Relaxed structures from a DFT study of the aqueous cleavage of the Si-N bond of SiF3-NHSiH3 (a cluster model of silicon nitride) by HF; 3 further explicit waters

They can include metastable forms and fragments. Learned potentials proposed many of the starting structures.

An intermediate (4 F, 11 H, 1 N, 3 O and 2 Si atoms, singlet), relaxed in B3LYP-D4 in a continuum of water:
21
pbc="F F F"
F 0.714 -0.697 2.184
Si -0.257 0.361 1.305
F -0.497 -0.872 0.066
F -0.042 1.637 2.378
N -1.237 1.618 0.123
Si -1.886 1.013 -1.446
F 1.14 0.875 0.411
O -1.734 -0.084 2.058
O 1.364 -2.339 -0.886
O 3.107 -0.707 -0.355
H -0.619 2.42 -0.049
H -2.583 2.152 -2.089
H -2.849 -0.067 -1.167
H -0.754 0.584 -2.286
H 1.265 -2.441 -1.85
H -2.079 -0.932 1.749
H 0.564 -1.826 -0.551
H 2.216 -1.672 -0.682
H -2.006 1.995 0.689
H 2.497 -0.023 0.021
H 3.677 -0.995 0.377
